Simulation summary

Within DFT-PBEsol, LaCoGe in P4/nmm (alternating spin-up and spin-down (100) planes) (remark: doubtful) is found to have a net magnetization of 0.12 μB/atom.